Simulation summary

[DFT-PBEsol] Fe₃Co in P2/m, No. 10: net moment = 2.3 μB per atom [lab value: Fe3Co (phase not stated): saturation moment per atom = 2.5 μB (approximate peak value of Fe-Co alloys near this composition)]
[DFT-PBEsol] Co₃Ga₂Al₂ in R-3m, No. 166: density of states within about 0.2 eV of the Fermi level = 0.698 states/eV per atom
[DFT-PBEsol] SnZn₆S₇ in R3m, No. 160: onset of strong absorption (10 per μm) = 2.778 eV, reflectance at 589 nm = 25.45 %, refractive index at 589 nm = 3.009, extinction coefficient at 589 nm = 0.272, refractive index at 193 nm = 2.176, extinction coefficient at 193 nm = 2.199
[DFT-r2SCAN] RuIr₂Ge in Fm-3m, No. 225 (remark: doubtful): elastic constant C11 = 187.9 GPa, elastic constant C12 = 265.0 GPa, elastic constant C44 = 33.25 GPa